Computed values

Crystal	Space group	System	Theory	Remark	Result	expt.
MgCdTe2	P3m1	-	HSE06@PBE	-	computed widest gap near the Fermi level 2.100 eV; computed gap between filled and empty levels 2.100 eV	-
rhombohedral Rh2O3(0001)	R-3c, no. 167	7.0 Å film	hybrid DFT (HSE06)	doubtful: the step to a band edge, which was taken from another method's bands, may not hold here	computed smallest direct gap 1.847 eV	bulk Rh2O3 (III, Pbca): band gap = 1.2 eV